First-principles data

wurtzite-structure GaN with 2.08% of its cation sites occupied by B, unstressed, disorder represented by a single Ga47BN48 quasirandom cell | r2SCAN+rVV10 (remark: not checked against measurements) | a-axis length 3.164 Å | lattice constant c 5.154 Å